PBEsol on HSE06 geometries run on elemental silicon (Si), Au at a substitutional site paired with the F interstitial, +1 charge state, S = 1/2, symmetry close to Cs finished: net spin on all the Au atoms = 0.10 electrons, net spin on all the F atoms = 0.01 electrons, net spin on all the Si atoms = 0.89 electrons